cubic Sc$_2$O$_3$ [Ia$\bar{3}$], Ce substitutional on Sc (Ce$_{Sc}$), Wyckoff 8a site, 6-fold coordinated by O, mean neighbour distance 2.12 Å
functional: r²SCAN
unpaired-electron count n$_{unp}$ at a net charge of +1: 0.0
unpaired-electron count n$_{unp}$ at a net charge of 0: 1
m$_{loc}$(Ce), q = 0, PAW-sphere projection: 0.91 μ_B